Simulation summary

Within PBEsol on HSE06 geometries, the (Nb_Hf–Zr_Hf) defect complex in baddeleyite-type HfO2 (net charge -1, spin quantum number 1, approx. C1 local symmetry) is found to have a net spin on all the Hf atoms of 0.17 electrons, a net spin on all the Nb atoms of 1.30 electrons, a net spin on all the O atoms of 0.48 electrons and a net spin on all the Zr atoms of 0.04 electrons.
Within DFT (PBEsol), the band of the symmetric C-H stretch of CH2 bonded to C and O (the higher in wavenumber of 2 such; one mode per cell) at the reacting site after the step O-HfCl3* + glycol → O-HfCl2(OCH2CH2OH)* + HCl (earlier: HfCl4 binds at O-H and loses Cl as HCl) on hydroxylated (101) face of α-cristobalite SiO2 with 4.9 OH nm⁻² present as single silanols (simulation cell of 1.6 nm²) (remark: not checked against measurements; another conformer than in r2SCAN+rVV10; the product may have lower forms; rough, from few k-points) is found to have an infrared intensity (per cell, summed over both in-plane directions) of 12 km/mol.